Computed values

a-SiO2 slab with 4.1 surface OH per nm², reaction O-H* + RuCpEt(CO)2 → O-RuEt(CO)2* + CpH (RuCpEt(CO)2 = dicarbonyl(cyclopentadienyl)(ethyl)ruthenium) at a full inhibitor layer of acetic acid (bound by AcOH + OH* → C2H3O2* + H2O; 3.4 per nm²), less one molecule per cell,, lateral cell area 1.45 nm², under 10 Pa of gas by transition-state theory on r²SCAN+rVV10 (remark: not checked against measurements; one patch of a glass that a learned potential made; the slab has a lower form; with estimated vibrations) -> decadic logarithm of the rate constant for release of the gaseous product from the surface in s⁻¹ at 250 °C 7.8, log10 of the reactive sticking probability at 250 °C -13.2
amorphous HfO2 with 6.7 OH per nm², carrying the product of O-H* + Mo(NMe2)4 → O-Mo(NMe2)3* + HNMe2, reaction Mo(NMe2)3* + H2 → MoH(NMe2)2* + HNMe2, 1.19 nm² cell, gas at 10 Pa by transition-state theory on r²SCAN+rVV10 (remark: not checked against measurements; one patch of a glass that a learned potential made; the precursor's own reaction is doubtful) -> decadic logarithm of the rate constant for release of the gaseous product from the surface in s⁻¹ at 250 °C 10.9, log10 of the reactive sticking probability at 250 °C -8.6